First-principles data

- Al3Os2 (#139), free-standing (001) nanofilm (thickness 0.71 nm), 5 atomic layers thick, terminated on each side by Al 1.26 Å above the next Os plane before relaxation, current in the [110] direction at 300 K: PBEsol on rescaled r2SCAN geometries (remark: not checked against measurements) width-normalised ballistic conductance for a chemical potential shift of -0.2 eV 7.03 G₀/nm, width-normalised ballistic conductance for a chemical potential shift of -0.1 eV 5.24 G₀/nm, width-normalised ballistic conductance for a chemical potential shift of +0.1 eV 4.05 G₀/nm, width-normalised ballistic conductance for a chemical potential shift of +0.2 eV 3.80 G₀/nm
- Ru2Al3 (I4/mmm), free-standing 1.09 nm thick (110) film, 5 atomic layers, 300 K, current along [1-10]: PBEsol on rescaled r2SCAN geometries (remark: not checked against measurements) ballistic conductance normalised to width 6.75 G₀/nm, ballistic conductance per unit area 0.481 ×10¹⁵ S/m², ratio of ballistic conductance per cross-sectional area to that of the bulk 0.929, σ/σ_bulk in the constant relaxation time approximation with τ = τ_bulk 0.645